Formula & Space group & Case & Method & Result & experimental value \\
\hline
VW2Ge6 & C2/m & - & MACE-MPA-0 (machine-learned potential) & G_Hill 121.6 GPa; Hill-averaged Young's modulus 287.8 GPa; highest Γ-point phonon frequency of the simulation cell 239.0 cm⁻¹; Hill-averaged Poisson ratio 0.183; polycrystalline longitudinal elastic wave velocity v_l 5.508 km/s; polycrystalline transverse sound velocity 3.430 km/s & - \\
HfZr3N4 & Fmmm & - & DFT-PBE & average volume per atom 12.0 Å^3/atom & - \\
Ge3Si3N8 & P31c & Sb replacing Si, 1/6 substitution & DFT-PBE & substitution energy 6.08 eV & - \\
TiNbSi4 & F222 & (110) face, film thickness 6.2 Å & DFT-r2SCAN & vacuum work function 4.19 eV & - \\
Zr3CN & R-3 & neutral C-on-N antisite, 30-atom cell, from the pure elements & DFT-PBEsol & formation energy 2.22 eV & - \\
alpha-CsReO4 & I41/amd & (001) surface, 11.0 Å film & SevenNet-0 (machine-learned potential) & surface energy per unit area 0.14 J m⁻² & - \\
Ba3N & P-31m & neutral vacancy on the Ba sublattice, cell size N_atoms = 24 & DFT-r2SCAN & mean radial shift ⟨Δr⟩ of the defect's first neighbours (negative if inward) 0.357 Å; greatest distance moved by any host atom 0.365 Å & - \\
LiFeO2 & I4_1/amd & (001) face, film thickness 8.1 Å & DFT-PBEsol & vacuum work function 4.28 eV & - \\
ZrGa2 & Cmmm & (010) surface, 6.5 Å film & DFT-PBE & vacuum work function 3.93 eV & - \\
ZnO & - & (10-10) face, film thickness 11.4 Å & DFT-HSE06 & calculated bandgap 2.45 eV & bulk ZnO (P63mc): band gap = 3.2 eV (300 K) \\
2H-SnS2 & P-3m1 & Ga substituting for Sn, 1 in 9 & PBE+D3(BJ) & lattice constant a 3.669 Å; unit cell dimension c 5.583 Å; average nearest-neighbor distance at the 6-coordinate dopant site 2.502 Å; ΔV/V (per-atom volumes) -3.886 % & - \\
GaAl2As3 & Imm2 & (100) face, film thickness 8.1 Å & PET-OMAD-S (machine-learned potential) & surface energy per unit area 0.73 J m⁻² & - \\